Computed values

Q: What does GGA-PBEsol give for the (110) Bi2O7Ru2 pyrochlore surface?
A: The E_vac − EF is 4.46 eV.

Task: estimate the r²SCAN result for the (0001) ScTe8Zr4 surface (R-3m, No. 166).
Answer: E_vac − EF 3.61 eV